Q: What does GGA-PBEsol give for a (101)-oriented tetragonal U2O2Te surface in I4/mmm, No. 139 (7.4 Å film)?
A: The largest atomic spin magnetic moment is 2.088 Bohr magnetons.